Computed values

(101) surface of α-cristobalite SiO2 with 4.9 Q³ silanols/nm², band of the skeletal bend at CH bonded to two C and Hf (the 2nd highest in wavenumber of 3 such; one mode per cell) at the reacting site after the step O-H* + Hf(MeCp)2Me(OMe) → O-Hf(MeCp)Me(OMe)* + MeCpH, 1.6 nm² per periodic cell
functional: PBEsol
remark: not checked against measurements; the product may have lower forms; rough, from few k-points
infrared intensity (per cell, summed over both in-plane directions): 0.4 km/mol